Simulation summary

formula & space group & system & method & substitution energy [eV] \\
\hline
CaMg4Pd2 & P42/mnm & Al substituting for Mg, 1 in 16 & PET-OMAD-S (machine-learned potential) & -0.42 \\